DFT results

Calculations on Sr3LaTi4N8 (Pmm2) with r2SCAN yield a bulk modulus K of 137 GPa.

With r2SCAN, we obtain for the (01-18) intermetallic Cr4Ga surface (R-3m, no. 166) an E_surf of 2.30 J m-2.